Simulation summary

At the r2SCAN meta-GGA level, NaYSi2N4 [I-4, no. 82] shows a density of 4.02 g/cm^3, an energy relative to the most stable decomposition products of 61 meV atom⁻¹ and an energy of cohesion of 5.55 eV atom⁻¹. At the LDA (charged gate) level, Cl|Ge1Si2|CN at −2% strain with 6×10¹² electrons per cm² shows a band gap change due to the Stark effect of 86 meV. At the RPBE level, LaMgSn(210) surface [Pnma, no. 62] shows a RPBE E_ads(N2, molecular) of -1.00 eV. According to RPBE, the +2% strained Pt3In/Re/Ir(111) surface at 50 °C has a d-band centroid of -2.67 eV, a lowest ΔE for place exchange with the second layer of 1.55 eV and an E_ads(CO) of -0.767 eV. At the r²SCAN+rVV10 level, HfBeBi [P4/nmm, no. 129] (remark: the magnetic order is undecided) shows a largest site-resolved magnetic moment of 0.15 μB, a spontaneous magnetization of 0.06 T, a magnitude of the spin polarization at the Fermi level of 15 % and a ferromagnetic stabilization energy relative to the lowest competing magnetic order of 0.0 meV per magnetic atom. According to r2SCAN meta-GGA, Hf5AlGe3 [P6_3/mcm, no. 193] has a ΔEf of -0.6 eV atom⁻¹. According to r²SCAN+rVV10, Cs3BrCl2 [P4/mmm, no. 123] has a calculated minimum direct band gap of 5.33 eV. At the r²SCAN+rVV10 level, HfGe2N4 [P-3m1, no. 164] shows a density of 7.59 g/cm^3, an energy relative to the most stable decomposition products of 64 meV atom⁻¹ and an energy of cohesion of 5.59 eV atom⁻¹. According to r2SCAN meta-GGA, TiW2Os3N2 [P-3m1] has a ΔEf of -0.5 eV atom⁻¹. At the r2SCAN meta-GGA level, Li7Mg2Ga7O16 [P2/m, no. 10] shows an ionisation energy of a hydrogen-like donor of 35.47 meV, an effective donor Bohr radius aD of 13.4 Å and an effective static dielectric constant seen by a point charge of 14.9. At the PET-MAD, on structures that it relaxed and DFT didn't level, ZnAl(102) surface [P4/nmm, no. 129] (remark: on (102), nearest to Al) shows a H2O dissociation barrier starting from the gas-phase molecule, with energies and relaxed structures from a machine-learned interatomic potential of 0.32 eV, a ΔE‡(H2O* dissociation, MLIP//MLIP) of 0.68 eV, a MLIP transition-state energy for H2O dissociation on MLIP-relaxed structures of 0.32 eV and a MLIP energy of adjacent coadsorbed H2O fragments (MLIP-relaxed structures) of -0.50 eV. At the r²SCAN+rVV10 level, Y2CuO2BrCl2 [Pm, no. 6] (no spin) shows a density of 4.42 g/cm^3 and an energy of cohesion of 5.49 eV atom⁻¹. At the r2SCAN meta-GGA level, LaIrZnSnSi [P4/nmm] shows a density of 8.77 g/cm^3, an energy of cohesion of 4.88 eV atom⁻¹ and a density of states at the Fermi energy of 0.339 per eV per atom. At the r2SCAN meta-GGA level, Er5Pt3(0001) surface [P6_3/mcm, no. 193] shows a surface energy σ of 1.0 J/m2. According to r²SCAN+U, Ba2CrO4 [Pnma, no. 62] has a ΔEf of -2.8 eV atom⁻¹. According to DFT (PBE), LaIr2Sn2 [P4/nmm, no. 129] has a density of 11.32 g/cm^3, an energy relative to the most stable decomposition products of 16 meV atom⁻¹, an energy of cohesion of 5.63 eV atom⁻¹ and a density of states at the Fermi energy of 0.58 per eV per atom.